ordered WS0.75Se1.25 in P3m1, #156, P3m1-ordered, unlike-pair fraction 15% by RPBE (remark: doubtful: it includes the strain energy of another functional's geometry) -> energy relative to the P3m1 order with 30% unlike pairs 1.151 meV/atom